Computed values

With r2SCAN meta-GGA, we obtain for the trigonal strontium digermanide (022̄1) surface a work function of 3.56 eV.
Calculations on the Rh₄Ru (011̄5) surface (R3̄m) with r2SCAN meta-GGA yield a work function of 5.09 eV.
Calculations on the (100) surface of CaLa4N4 (I4/m) with GGA-PBEsol yield a work function of 2.64 eV.
With r2SCAN meta-GGA, we obtain for the WNb₃ (210) surface (Fm3̄m) a work function of 3.98 eV.
Calculations on the β1-ZnNi (100) surface (spin-restricted) with r2SCAN meta-GGA yield a work function of 3.98 eV.
Calculations on the Pt₇Ti₃ (310) surface (C2/m) with r2SCAN meta-GGA yield a work function of 4.59 eV.
Calculations on the Nb₂Ta₅ (110) surface (I4/mmm) with r2SCAN meta-GGA yield a work function of 4.78 eV.
Calculations on the ReTiHf (001) surface (Imma) with r2SCAN meta-GGA yield a work function of 3.57 eV.
Calculations on the BeNiP (101) surface (Pnma) (spin-restricted) with r2SCAN meta-GGA yield a work function of 4.83 eV.
Calculations on the L12 Ir₃Sc (221) surface (Pm3̄m) with r2SCAN+rVV10 yield a work function of 4.43 eV.
With r2SCAN meta-GGA, we obtain for the Nowotny phase Nb₅Si₃N (101̄1) surface a work function of 3.91 eV.
With r2SCAN+rVV10, we obtain for the inverse perovskite AlSc₃N (110) surface a work function of 2.80 eV.
Calculations on the Pd₂₀Te₇ (112̄0) surface (R3̄) with r2SCAN meta-GGA yield a work function of 4.63 eV.
Calculations on the (110) surface of ZrPt (Cmcm) with r2SCAN+rVV10 yield a work function of 4.44 eV.
With r2SCAN+rVV10, we obtain for the (0001) surface of InGe6Te8 (R-3) a work function of 5.16 eV.
With r2SCAN meta-GGA, we obtain for the fcc titanium (001) surface a work function of 4.01 eV. When Ti (P63/mmc) is measured, the work function is 4.14 eV (mean of literature values, contact potential).